BaSi2 (P4332), N substituting for Si, 6.25% N / r²SCAN+D3(BJ)-ATM / calculated gap between filled and empty levels 0.000 eV
Ba2MgUO6 (Fm-3m, #225), hydrogen on the oxygen site (H_O), 1 of 18 replaced / r²SCAN / net spin moment of the cell 1 μB / largest spin moment on one atom 0.660 μB
Zr4Co(010) slab (Ibam, #72), thickness t = 12.6 Å / r²SCAN / density of states within about 0.2 eV of the Fermi level 1.110 states/eV per atom
Ta9Nb2(110) slab (C2/m, #12), thickness t = 8.9 Å / HSE06 / work function 4.13 eV
WPt5 (Cmmm), (100) surface, 5.8 Å film / HISS / calculated band gap 0.00 eV
Nb2VMo(110) slab (Fm-3m, #225), thickness t = 8.9 Å / GAM (remark: doubtful: it includes the strain energy of another functional's geometry) / surface energy 2.82 J/m²
Mg3Y3Rh2Zn (P-62m), (10-10) surface, 19.2 Å film / SOGGA / calculated band gap 0.00 eV
WMo2CrN4 (P3m1, #156), carbon on the nitrogen site (C_N) (site 5 of 8), C doping level: 12.5% / LDA (remark: doubtful: the average over energy may be far from the value at the Fermi level itself, and can even change the other way) / density of states within about 0.4 eV of the Fermi level 0.434 states/eV per atom
CoPt2Cu (P4/mmm, #123) / EAM (force field) / elastic constant C44 89.57 GPa / Poisson's ratio (Hill average) 0.372 / longitudinal speed of sound in a polycrystal 4.211 km/s / transverse speed of sound in a polycrystal 1.898 km/s / elastic Debye temperature 272.1 K
La2AuAl7 (P4mm, #99), gallium on the aluminum site (Ga_Al) (site 2 of 5), 1 of 28 replaced / r²SCAN+SOC (remark: doubtful: it includes the strain energy of another functional's geometry) / substitution energy -0.40 eV
CdInPSe (R3m) / r²SCAN / formation energy -0.55 eV per atom
TiAg2Al(110) slab (P4/mmm, #123), thickness t = 8.4 Å / PBEsol+DMFT / largest lasting moment of a d shell in the paramagnet 1.239 μB / largest instantaneous moment of a d shell 1.984 μB / mass enhancement of the quasiparticles 1.896
IrCoPtAl (P4mm, #99) / PET-OMat-S (machine-learned potential) / lowest optical phonon at the zone centre (negative if imaginary) 76.15 cm⁻¹
Pd8CuIn2 (C2/m) / SevenNet-l3i5 (machine-learned potential) / lowest optical phonon at the zone centre (negative if imaginary) 56.55 cm⁻¹
CdZn7S7Se (Pm), neutral S vacancy (site 4 of 7), 32-atom cell, from the pure elements / PBEsol / formation energy 3.65 eV
HfTiNbSi6 (Imm2, #44) / HSE06 / density of states within about 0.2 eV of the Fermi level 0.405 states/eV per atom
CaAg2Ga (R-3m), (10-10) surface, 5.2 Å film / HISS / calculated band gap 0.00 eV
BaHfWN4(110) slab (P2_1/m, #11), thickness t = 7.9 Å / HSE06 / ionization energy 4.34 eV
CdHg2Zn2Se5(010) slab (Imm2, #44), thickness t = 6.3 Å / PBEsol / surface energy 0.33 J/m²
Nb4C2SiSn (P-6m2, #187), neutral antisite silicon on the tin sublattice (Si_Sn), 32-atom simulation cell, with respect to the elemental phases / r²SCAN / formation energy 0.03 eV
TiVCrMn(110) slab (P4mm, #99), thickness t = 6.1 Å / PBEsol (remark: doubtful) / density of states within about 0.2 eV of the Fermi level 1.316 states/eV per atom / spin polarisation near the Fermi level -16.04 % / largest spin moment on one atom 1.446 μB
Mg4La2PtAg (Amm2, #38) / PBEsol / lowest optical phonon at the zone centre (negative if imaginary) 61.53 cm⁻¹
Mg3RhCu2 (P-3m1), (10-10) surface, 11.4 Å film / r²SCAN / work function 3.70 eV
VPdS2 (P-6m2, #187), neutral vacancy on the palladium sublattice (v_Pd), 36-atom simulation cell, with respect to the elemental phases / PET-OMAD-S (machine-learned potential) / formation energy 1.17 eV
PbGeTeO6(11-20) slab (P312, #149), thickness t = 10.2 Å / N12 / electron affinity 4.50 eV
Sb3SeS2 (P1, #1) / r²SCAN+D3(BJ) (remark: doubtful: it includes the strain energy of another functional's geometry) / formation energy -0.16 eV per atom
BaCuSn(100) slab (P4/nmm, #129), thickness t = 7.0 Å / LDA (remark: doubtful) / density of states within about 0.2 eV of the Fermi level 0.946 states/eV per atom
Mn2CoSn(110) slab (F-43m, #216), thickness t = 4.2 Å / r²SCAN (remark: doubtful: it includes the strain energy of another functional's geometry) / surface energy 0.82 J/m²
Co2NiPtB4 (Cm, #8) / PET-OMat-S (machine-learned potential) / elastic Debye temperature 502.1 K
ordered Ga0.75Al0.25Se (P6_3mc, #186), neutral vacancy on the aluminum sublattice (V_Al), 48-atom simulation cell, with respect to the elemental phases / r²SCAN+D3(BJ) / formation energy 3.40 eV
BaPdZnAl (R3m, #160) / PBEsol / density of states within about 0.4 eV of the Fermi level 0.712 states/eV per atom
Sc5Ni2Sn (Fmmm, #69) / r²SCAN / lattice constant a 10.16 Å / lattice constant b 10.16 Å / lattice constant c 12.41 Å